Simulation summary

Q: What does DFT (PBEsol) give for ZnTiF6 (space group R-3)?
A: The E_form is -3.01 eV atom⁻¹.

Task: estimate the optPBE-vdW result for orthorhombic B₅PAs₂Sb₂ (space group Imm2, #44).
Answer: E_form 0.15 eV atom⁻¹

Task: estimate the DFT-LDA result for KLi2F3 (space group Immm).
Answer: E_form -3.08 eV atom⁻¹

Task: estimate the DFT (PBEsol) result for AgLa2Zn3Al4 (space group P-4m2).
Answer: E_form -0.42 eV atom⁻¹